Computed values

rMS-RPBEl run on SrCa₂Au [P4mm, no. 99], neutral Sr_{Ca} center (next to 4 Au, 8 Ca and 1 Sr), vs. pure elements, 32 atoms/cell (remark: doubtful: it includes the strain energy of another functional's geometry) finished: energy of formation = 0.28 eV
r2SCAN meta-GGA run on ScIrAl₂ (001) [Cmcm, no. 63], 3.5 Å thick film finished: surface formation energy = 1.84 J/m^2
HSE06 hybrid DFT run on TiNbO4 [Pmma], (100) surface, 3.9 Å film finished: ionization potential = 3.97 eV
r2SCAN meta-GGA run on MgLa₂Y (110) [P4mm, no. 99], 7.8 Å thick film finished: average nearest-neighbor distance = 3.310 angstrom, film thickness measured between the outermost atomic centers = 5.171 angstrom, shortest nearest-neighbor distance = 3.186 angstrom
HSE06 hybrid DFT run on Ta3Nb8 [C2/m], (001) surface, 12.4 Å film finished: density of electronic states g(E) within roughly 0.2 eV on either side of the Fermi level = 1.014 states/eV per atom
HISS run on Pb₃SnSe₄ (110) [P4/mmm, no. 123], 6.1 Å thick film finished: electron affinity (EA) = 2.92 eV
r2SCAN+SOC run on Au₂Al (001) [Pnma, no. 62], 13.3 Å thick film finished: calculated electronic band gap = 0.00 eV; vs observed: bulk Au2Al (phase not stated): band gap = 0 eV (metallic, no gap)
MACE-MPA-0 (machine-learned potential) run on Ni₃Al₂ZnGa [C2/m, no. 12] finished: GH = 54.10 GPa, Hill Young's modulus EH = 142.8 GPa, max. Γ phonon freq. (computed cell) = 349.7 cm⁻¹, enthalpy of mixing ΔH_mix from the R3̄m end members Ni₃Zn₃Ga and Ni₃Al₃Ga = -1.812 meV atom⁻¹, Poisson's ratio (Hill) = 0.320, longitudinal wave velocity of the polycrystalline aggregate = 5.649 km/s
SG4 run on Ti3CN2 [P21/m], Ge substituting for C, 1 in 4 finished: density of electronic states g(E) within roughly 0.4 eV on either side of the Fermi level = 0.391 states/eV per atom
WC run on Mo₂Rh₅Co [Amm2, no. 38], neutral Oᵢ center, 32-atom host supercell finished: density of electronic states g(E) within roughly 0.4 eV on either side of the Fermi level = 0.849 states/eV per atom, spin polarization near EF = 0.49 %, net spin magnetization integrated over the cell = 3.016 Bohr magnetons, largest on-site spin moment = 0.797 Bohr magnetons
DFT (PBEsol) run on copper indium disulfide (CuInS₂) [Pna2₁, no. 33], (010) facet, 15.5 Å thick film finished: surface formation energy = 0.48 J/m^2
MACE-MPA-0 (machine-learned potential) run on ZrTa₂WC₄ [R3m, no. 160] finished: B0 = 354 GPa
r2SCAN meta-GGA run on SrAl₂As₂ [R3̄m, no. 166], neutral V_{Al} center, vs. pure elements, 35 atoms/cell finished: energy of formation = 2.39 eV
LDA+U run on Ni₂PtF₈ (001) [C2/m, no. 12], 12.5 Å thick film (remark: not the ground state; doubtful: it includes the strain energy of another functional's geometry) finished: surface formation energy = 0.46 J/m^2
TM run on TiRuZn [I4mm, no. 107], neutral V_{Zn} center, vs. pure elements, 27 atoms/cell (remark: doubtful: it includes the strain energy of another functional's geometry) finished: energy of formation = 2.61 eV
DFT (PBEsol) run on K₂CdSbH [P2₁/m, no. 11] finished: Debye temperature from elastic wave velocities = 184.4 K
DFT (PBEsol) run on MnAl₁₂ [Im3̄, no. 204], Cr_{Mn} center, 1/4 substitution finished: density of electronic states g(E) within roughly 0.4 eV on either side of the Fermi level = 0.320 states/eV per atom
r2SCAN meta-GGA run on ScCu5Ga6Si [P1], far pair finished: density of electronic states g(E) within roughly 0.4 eV on either side of the Fermi level = 0.251 states/eV per atom
HSE06 hybrid DFT run on Pt₇Cu₅ [C2, no. 5], Au_{Pt} center (site 3 of 5), 1/21 substitution finished: density of electronic states g(E) within roughly 0.4 eV on either side of the Fermi level = 0.549 states/eV per atom
r2SCAN meta-GGA run on Sn₅CdTe₃Se₃ [P1, no. 1] (remark: doubtful: the cells may differ in a second way, such as a distortion that only some of them made, so their differences needn't come from the stated change) finished: calculated electronic band gap = 0.51 eV
PBEsol+DMFT run on TiMnSb [Pnma] finished: maximum long-time d-shell magnetic moment in the paramagnetic phase = 2.807 Bohr magnetons, maximum instantaneous local moment of a d shell = 3.156 Bohr magnetons
PET-OMat-S (machine-learned potential) run on ordered PbSnSe₀.₅Te₀.₇₅S₀.₇₅ [Pm, no. 6] finished: polycrystalline shear wave velocity = 1.529 km/s, Debye temperature from elastic wave velocities = 160.9 K
DFT (PBEsol) run on RaSrBr₄ [R3̄m, no. 166], Bi_{Sr} center, 1/4 substitution finished: net spin magnetization integrated over the cell = 0.999 Bohr magnetons, largest on-site spin moment = 0.423 Bohr magnetons
AM05 run on metallic rhodium (Rh) [Fm3̄m, no. 225], Pb_{Rh} center, 1/27 substitution finished: density of electronic states g(E) within roughly 0.4 eV on either side of the Fermi level = 1.476 states/eV per atom